Calculated properties

rSCAN run on Rb2GeClI3 (Immm) finished: electron effective mass = 0.13 m_e
LDA run on RuTlF6 (R-3m) finished: electron effective mass = 1.70 m_e
LDA run on CsPSSe2 (Immm) (remark: doubtful) finished: electron effective mass = 1.11 m_e
TASK run on Ga3Al2InSb3As3 (P1) finished: electron effective mass = 0.15 m_e
r2SCAN run on AlGa5PAs2Sb3 (Cm) finished: electron effective mass = 0.05 m_e
MGGAC run on WMo2S5Te (Cm) (remark: doubtful) finished: electron effective mass = 0.69 m_e
HLE17 run on Rb3LuSc2Po6 (C2/m) (remark: doubtful) finished: electron effective mass = 0.98 m_e
GAM run on Cu2SiO3 (Cmc21) finished: electron effective mass = 0.71 m_e
LDA run on Cd2Zn3HgS5Te (P1) finished: electron effective mass = 0.10 m_e
r2SCAN run on Pb8S2Te5Se (P2/m) (remark: doubtful) finished: electron effective mass = 0.15 m_e
TASK run on Sn2TeSe6 (C2/m) (remark: doubtful) finished: electron effective mass = 0.42 m_e
TM run on FeOs3In12 (Amm2) (remark: doubtful: the gap is so narrow that the bands may be inverted) finished: electron effective mass = 0.78 m_e
r2SCAN run on Rb3Na6Sb2AsO12 (I222) finished: electron effective mass = 0.50 m_e
PBEsol run on MgGaAlSe2TeS (P1) finished: electron effective mass = 0.22 m_e
PBEsol run on Ir2SbAsTe2 (P21) finished: electron effective mass = 0.66 m_e
PBEsol run on Cs4CuAg3O4 (Fmm2) finished: electron effective mass = 0.38 m_e
r²SCAN+D3(BJ) run on LaYO4 (Cm) finished: electron effective mass = 1.29 m_e
rVV10 run on Sr2YSbO6 (R-3) finished: electron effective mass = 0.40 m_e
mBEEF run on Ga6Al4P8SbAs (Pm) finished: electron effective mass = 0.17 m_e
r2SCAN run on Ga4AlSb5 (I-4m2) finished: electron effective mass = 0.04 m_e
TASK run on TiSiC2 (Pmc21) (remark: doubtful) finished: electron effective mass = 0.60 m_e
r2SCAN run on Fr3OI (P63/mmc) finished: electron effective mass = 0.27 m_e
PBEsol run on TiSn3O8 (Immm) (remark: doubtful) finished: electron effective mass = 0.36 m_e
r2SCAN run on LiCrBr4 (P2/m) finished: electron effective mass = 1.23 m_e
r2SCAN run on BaCa4TeSe4 (C2/m) (remark: doubtful) finished: electron effective mass = 0.41 m_e
rev-vdW-DF2 run on BaSiF6 (Fm-3m) finished: electron effective mass = 0.61 m_e
HSE06 run on Mg2Cd2Te3Se (C2) finished: electron effective mass = 0.16 m_e
HISS run on BeZn3SeTe3 (Cm) finished: electron effective mass = 0.21 m_e
LDA run on Cd4MgZnS6 (P1) finished: electron effective mass = 0.14 m_e
MS1 run on LaBiTe (Pnma) finished: electron effective mass = 0.42 m_e
r²SCAN+D3(BJ) run on Hf3TiS4Se4 (Cm), freestanding sheet, thickness of 2 layers finished: electron effective mass = 0.52 m_e
LDA run on Li4CuNCl2 (Immm) finished: electron effective mass = 0.44 m_e